Simulation summary

HISS gives a Si dangling bond (backed by two C and one N) near the interface of nitrided SiO2 on 4H-SiC(11-20) (0.6 Å into the 4H-SiC from interface 2, total charge +1, reaction: Si-H + H on an anion → bare Si + H2) (remark: one path at one site in one model; the same calculation in HSE06 missed its lab check) an energy of the transition state relative to the neutral dangling bond alone, H2 in the gas and a hole at the valence edge of 4H-SiC of -1.42 eV and an energy of the final state relative to the neutral dangling bond alone, H2 in the gas and a hole at the valence edge of 4H-SiC of -1.88 eV.